Cu2CdSiSSe3 (space group Cm)
functional: HSE06 hybrid DFT
calculated band gap E_g: 1.69 eV

LaY2ZrO (space group P4/mmm)
functional: HSE06 hybrid DFT
calculated band gap E_g: 0.00 eV

FrLiHgTe2 (space group I-4m2)
functional: HSE06 hybrid DFT
calculated band gap E_g: 1.38 eV

LaRu (space group Pm-3m)
functional: HSEsol+SOC
calculated band gap E_g: 0.00 eV

Ba2ScO3Cl (space group P4/nmm)
functional: r2SCAN+D3(BJ)-ATM
calculated band gap E_g: 3.94 eV

LaRh2Pt3 (space group Cmmm)
functional: HSEsol
calculated band gap E_g: 0.00 eV

GaAlNP (space group P3m1), +4.5% uniaxial deformation along [0001]
functional: DFT-LDA
calculated band gap E_g: 0.00 eV

BaHOBr (space group P63mc)
functional: DD-PBE0
calculated band gap E_g: 7.34 eV

W3NbC2N2 (space group Pmm2)
functional: GGA-PBEsol
calculated band gap E_g: 0.00 eV

SrCa5S2Se4 (space group C2/m)
functional: HSE06 hybrid DFT
calculated band gap E_g: 3.04 eV

Sn3C (space group R-3m)
functional: rVV10
calculated band gap E_g: 0.00 eV

Fe2Ga2Si (space group C2/m)
functional: HSE06 hybrid DFT
calculated band gap E_g: 0.00 eV